[DFT (r2SCAN)] Rb2Po2O5 (Pba2) (remark: no self-trapped carrier was found): electron self-trapping energy = 0.00 eV